Q: What does r²SCAN give for HfNb5Pd2 (space group Immm) (+2% biaxial strain in the (100) plane)?
A: The electronic DOS in a window of about ±0.2 eV centered on the Fermi energy is 1.048 states/eV per atom, the strain energy is 4.899 meV atom⁻¹ and the average in-plane stress (tensile positive) is 2.361 GPa.

Q: What does GGA-PBEsol give for rhombohedral TaNb2C2 (space group R-3m)?
A: The electronic DOS in a window of about ±0.2 eV centered on the Fermi energy is 0.372 states/eV per atom, the Voigt–Reuss–Hill shear modulus is 143.4 GPa, the Hill-averaged Young's modulus is 364.8 GPa, the C11 is 491.5 GPa, the C12 is 118.6 GPa and the C13 is 179.4 GPa.

Q: What does r²SCAN give for orthorhombic Ge5Sn (space group Imm2)?
A: The electronic DOS in a window of about ±0.2 eV centered on the Fermi energy is 0.009 states/eV per atom.

Q: What does AM05 give for tetragonal ScHfAg4 (space group P4/mmm)?
A: The electronic DOS in a window of about ±0.2 eV centered on the Fermi energy is 0.454 states/eV per atom.